Simulation summary

Q: What does r²SCAN on r²SCAN+rVV10 geometries give for a freestanding (-111)-oriented monoclinic Hf0.5Zr0.5O2 (P21/c) thin film with a thickness of 6 cation layers (Hf and Zr in alternate planes, bare, 1 Mg on Hf sites and 1 O vacancy per 44 Å² cell, dopants in the second cation layer) (remark: the same calculation in r2SCAN+rVV10 missed its lab check; includes a move of the O vacancy to the surface)?
A: The segregation energy from the film's middle (negative if favorable) is -0.636 eV per Mg.

Q: What does DFT (r2SCAN) give for the O atom (of those within 4 Å) whose 1s level changes most at an O vacancy (charge 0) in InGaZnO4 quenched into the amorphous state at 3 K ps⁻¹ (remark: such values missed their lab check; a learned potential made the glass; some sites may ionize in a larger cell; some sites include a lasting rearrangement of the glass)?
A: The size of the quadrupole coupling C_Q of ¹⁷O (mean over 31 sites) is 3.93 MHz, the size of the quadrupole coupling C_Q of ¹⁷O (lowest of 31 sites) is 1.46 MHz, the size of the quadrupole coupling C_Q of ¹⁷O (highest of 31 sites) is 5.67 MHz, the scatter (1σ) of the size of the quadrupole coupling C_Q of ¹⁷O (over 31 sites) is 1.18 MHz and the size of the quadrupole coupling C_Q of ¹⁷O (mean over the 5 sites where it's bonded to 1 In and 2 Ga) is 5.13 MHz.

Q: What does PBEsol on r²SCAN+rVV10 geometries give for a free-standing (101) film of 5 cation layers cut from tetragonal (P42/nmc) HfO2 (indexed on a 3.6 × 3.6 × 5.2 Å cell, with 3 HCl taken up on each face per 45 Å² cell) (remark: not checked against measurements; the bare film is only metastable; it may have no barrier to the lower form; only metastable)?
A: The energy change from the bare film (per HCl taken up, negative if favorable) is -1.193 eV.

Task: estimate the PBEsol ΔSCF on r²SCAN+rVV10 geometries result for a surface O atom (bonded to H and Ti, and to Al of the adsorbate; donating an H bond to O; level with the adsorbate-free surface's top heavy atom) beside the adsorbed product of the step O-H* + AlCl3 → O-AlCl2* + HCl on hydroxylated (001) face of anatase-phase TiO2 bearing 4.7 terminal OH groups per square nanometer (surface coverage 0.78 nm⁻²) (remark: its lab check passed, but had no case like this; the real surface's full reconstruction is left out; the product may have lower forms).
Answer: core-level O 1s binding energy (from the vacuum level of the adsorbate-free surface, calibrated to one measured line) 537.72 eV and core-level O 1s binding-energy shift (relative to the substrate's own line) 2.03 eV

Task: estimate the r²SCAN on HSE06 geometries result for the vacancy-La pair (V_{O}–La_{Al}) in sapphire (Al2O3) (charge +1, spin 1/2, about C1 symmetry, nucleus: Al with 5 O at 1.81 to 1.96 Å, with the most spin).
Answer: quadrupole coupling eQVzz/h of ²⁷Al 2.64 MHz and net spin on the atom (in its Voronoi cell) 0.257 electrons

Task: estimate the RPBE on r²SCAN geometries result for an Bi atom occupying an Ni site in amorphous Ni50Ta50 (arithmetic mean over sites) (remark: not checked against measurements; a learned potential made the glass; only 2 sites gave a value; sites were chosen for an easy hop of the host's atom).
Answer: binding energy to a neighbouring Ni vacancy (positive if they attract) 0.66 eV

Q: What does LAK on r²SCAN geometries give for an O atom (neighbours Ga at 1.87 Å (which has 4 O), Ga at 1.94 Å (3 O), Zn at 1.94 Å (3 O); 2.87 Å from the defect) at an O vacancy (charge +1; the missing O was bonded to 2 Ga and 1 Zn; nearest metals Ga at 1.9 Å, Zn at 2.5 Å, Zn at 2.9 Å, Ga at 3.2 Å and Ga at 3.5 Å) in amorphous Ga-Zn oxide (Ga:Zn = 2:1) (remark: not checked against measurements; a learned potential made the glass; this form is never the stable one in HSE06)?
A: The isotropic ¹⁷O hyperfine coupling is -151 MHz, the principal ¹⁷O hyperfine value (smallest in size) is -141 MHz, the principal ¹⁷O hyperfine value (middle in size) is -142 MHz and the principal ¹⁷O hyperfine value (largest in size) is -171 MHz.

Q: What does harmonic transition-state theory on rev-vdW-DF2 give for the reaction Ru(cyclo[CH2CHCHCHCHCH])(PhEt)* → Ru(PhEt)* + cyclo[CH2CHCHCHCHCH]* on Ru(10-11) (PhEt: ethylbenzene) (remark: this method missed its lab check on barriers; an adsorbate's ring lies on the surface, and has nearly left its metal; the saddle is mainly another motion than the bond's breaking)?
A: The log10 of the forward rate constant in s⁻¹ (200 °C) is 10.6, the log10 of the forward rate constant in s⁻¹ (300 °C) is 11.0 and the log10 of the forward rate constant in s⁻¹ (400 °C) is 11.3.

Task: estimate the r²SCAN on HSE06 geometries result for substitutional Ag on the Si site (Ag_{Si}) in β-Si3N4 (charge -2, spin 1/2, about Cs symmetry, nucleus: Ag with 4 N at 2.04 to 2.09 Å, part of the defect and with the most spin) (remark: transition-metal guests' couplings missed their lab check; the orbital term is left out, and may be large).
Answer: isotropic ¹⁰⁷Ag hyperfine coupling a 56.9 MHz and axial ¹⁰⁷Ag hyperfine coupling b (A∥ = a + 2b) -29.0 MHz

Task: estimate the ωB97X-D3(BJ) result for the reactant complex of the gas-phase addition W((CH3)3CN)2(N(CH3)2)2 + CH3OH → W((CH3)3CNH)((CH3)3CN)(N(CH3)2)2(CH3O) (in the singlet electronic state).
Answer: H-O distance (bond that the reaction breaks) 0.97 Å, H-O Mayer bond order (bond that the reaction breaks) 0.92, W-O distance (bond that the reaction forms) 3.81 Å, W-O Mayer bond order (bond that the reaction forms) 0.04, H-N distance (bond that the reaction forms) 3.00 Å and H-N Mayer bond order (bond that the reaction forms) 0.00

Q: What does optB88-vdW//rev-vdW-DF2 give for the reaction Ni(tmeda)(C2H5)Cl* + H* → Ni(tmeda)Cl* + C2H6* on Al-terminated Ni2Al3(10-11) (tmeda: tetramethylethylenediamine) (remark: this method puts whole depositions too far uphill; a bond is so stretched that an adsorbate may be little more than its pieces; a pose with a barely broken bond is lower)?
A: The reaction energy (each species adsorbed separately) is -1.19 eV.

Task: estimate the LDA on PBEsol geometries result for amorphous Ir35Ti65 (melt-quenched) (remark: a learned potential made the glass).
Answer: density of states at the Fermi level 1.1 states/(eV atom)